Computed values

Compound; Space group; System; Theory; Remark; Result
monoclinic ZrO₂; P2₁/c; Cl atom occupying an O lattice site, ground-state structure at each charge state q; DD-r2SCAN; not checked against measurements; "minimum principal component of the elastic dipole tensor, charge state -1, Fermi level at the valence band maximum (positive for expansion) 2.5 eV; second-largest principal value of the elastic dipole tensor P_ij at q = -1 with the Fermi level at the valence band edge (positive sign for expansion) 11.0 eV; highest principal component of the elastic dipole tensor, P_max (charge state -1, Fermi level at the valence band maximum, positive for expansion of the host) 21.3 eV"
Al; Fm-3m; sheared along [-1-12] on (111), cell otherwise free to relax; r²SCAN; "this method missed its lab check; in r2SCAN an instability sets in before the peak"; "τ_ideal (true shear stress, first peak) 6.98 GPa; τ_ideal/G 0.171"
ordered Hf₀.₅Zr₀.₅O₂; Pc; Co atom occupying a Hf lattice site, spin-polarized, total moment 3 μB at charge state -2 and 2 μB at charge state -3; r²SCAN; such energies were too low in their lab check; vertical electron photoionization energy of the defect in charge state -3 1.48 eV
loss of H from cyclo[C(C(C)(CH₃))CHCHC(CH)CHCH]* to the surface, giving cyclo[C(C(C)(CH₃))CHCHC(C)CHCH]* + H*, on Ru(10-11); -; -; RPBE//rev-vdW-DF2; not checked against measurements; surface reaction energy ΔE, each adsorbate in its own cell -0.15 eV
B in place of one Rh atom in the top plane of the Rh(111) surface; -; B relaxes off the site; BEEF-vdW on rescaled rev-vdW-DF2 geometries; the same calculation in rev-vdW-DF2 missed its lab check on pure metals; "B-on-Rh defect formation energy E_f (chemical potentials: gas-phase BH₃ − 3/2 H₂ for B, elemental solid for Rh) -0.47 eV; solute segregation energy (zero at the corresponding site 4.3 Å deep, negative where this site is more stable) -0.81 eV"
electron-attachment-induced fragmentation of vapor-phase PH₂Cl into PHCl⁻ and neutral H; -; -; PBE0-D3(BJ)//ωB97X-D3(BJ); not checked against measurements; 0 K thermochemical limit for the reaction 1.78 eV
aqueous-phase [Si(C₂H₃O₂)(OH)₃]; -; "tetrahedral, singlet, ligand bound by 1 carboxyl O; ligand, in any protonation state: acetate"; B3LYP-D4/C-PCM with 12 explicit outer waters; -; "average Si–O(carboxyl) bond length 1.683 Å; Si–O(H) bond length (avg.) 1.624 Å; number of hydrogen bonds accepted from the solute by outer-shell water molecules 3; count of accepted hydrogen bonds from outer-sphere water 4"
bimolecular gas-phase abstraction step CH₃ + BBr₃ → CH₃Br + BBr₂; -; -; transition-state theory with Eckart tunneling on CCSD(T)//ωB97X-D3(BJ); "this method's rates of abstraction were about tenfold off measurements; its basis overbinds saddles with such heavy atoms, so the barrier is probably too low"; "common logarithm of the high-pressure limiting rate coefficient in cm³ molecule⁻¹ s⁻¹ at 100 °C -29.2; common logarithm of the high-pressure limiting rate coefficient in cm³ molecule⁻¹ s⁻¹ at 200 °C -25.7; common logarithm of the high-pressure limiting rate coefficient in cm³ molecule⁻¹ s⁻¹ at 300 °C -23.5; common logarithm of the high-pressure limiting rate coefficient in cm³ molecule⁻¹ s⁻¹ at 400 °C -21.9"